Crystal, Space group, Case, Theory, Remark, Result, observed
ZnGeN2 (zinc germanium dinitride), "R3m, no. 160", at the lattice parameters of ZnSiN2, PBE+D3(BJ), -, mean nearest-neighbour distance 1.827 angstrom; average distance from the Ge site to its first coordination shell 1.746 angstrom, -
ordered In0.5Ga0.5N, "P-4m2, no. 115", -1% (001) biaxial strain, DFT-PBEsol, without LO-TO splitting, highest phonon wavenumber at q = 0 (without LO–TO splitting) 624 cm^-1, -
Hf2ZrTiSi4, "Pm, no. 6", -, DFT-PBEsol, -, density of states N(E) averaged over approximately EF ± 0.2 eV 0.264 states/eV per atom, -
LiAg3O2, "Ibam, no. 72", +1.5% (001) biaxial strain, DFT-PBEsol, -, calculated minimum direct band gap 0.760 eV, -
wurtzite indium monoantimonide, -, -, DFT-PBE, -, elastic stiffness constant C44 15.66 GPa; νH 0.279; HV (empirical estimate) 2.873 GPa; longitudinal sound speed in the polycrystalline material 3.397 km s⁻¹; shear sound speed (polycrystalline) 1.880 km s⁻¹; Debye characteristic temperature from elastic data 188.0 K, "InSb (F-43m): longitudinal speed of sound 3.8 km/s, transverse speed of sound 1.91 km/s (293 K); InSb (sphalerite, F-43m): Poisson's ratio 0.27; InSb (zinc blende, F-43m): microindentation hardness 225 kgf/mm² (20 g load, PMT-3 microhardness tester); InSb (zincblende, F-43m): Debye temperature 203 K (300 K)"
CdScS2Cl, "P2/m, no. 10", -, DFT-PBE, -, mh* (harmonic average over directions) 0.536 m0, -
Be3Ga, "P-6m2, no. 187", -, revPBE, doubtful, average electron speed at the Fermi level 11.85 10⁵ m/s, -
HfTiSSe3, "P3m1, no. 156", under an applied pressure of 3 GPa, rSCAN, doubtful, density of states N(E) averaged over approximately EF ± 0.2 eV 0.131 states/eV per atom, -
Ga2TeS, P-6m2, -0.75% biaxial strain in the (0001) plane, PBE+D3(BJ), -, lattice strain Δd/d0 of the (0001) planes 0.466 %, -
CoGa, "R-3m, no. 166", -, DFT-PBEsol, -, magnetic moment 0.4 μB/atom, -
NbCoAl2, "P4/mmm, no. 123", strained +0.75% in shear between [110] and [001], DFT-PBEsol, -, mean nearest-neighbour distance 2.702 angstrom; minimum first-shell coordination distance d_min of Al 2.702 angstrom; longest center-to-vertex distance in the Al coordination polyhedron 2.717 angstrom, -
Mo, Im-3m, -, DFT-PBE, -, elastic stiffness constant C44 102.0 GPa, C44 107 GPa (bcc (A2))
In2GaP3, I-4m2, -, PBEsol+D3, -, formation energy -0.2 eV/atom, -
TiMo2AlCo8, P3m1, -, EAM (force field), -, lowest zone-centre optic mode frequency (negative when imaginary) 42.47 cm^-1, -
In2Ga2SSe3, P3m1, "-3% uniaxial strain along [11-20], other dimensions held", DFT-HSE06, doubtful: it includes the strain energy of another functional's geometry, E_strain 12.71 meV atom⁻¹, -
TiGe, F-43m, on the lattice of SnGe, DFT-HSE06, -, calculated minimum direct band gap 0.951 eV, -